Computed values

With HSE06+D3, we obtain for SeS [P1, No. 1] (+2% biaxial strain in the (001) plane) (remark: doubtful) a hole conductivity effective mass (directional harmonic mean) of 0.867 m0.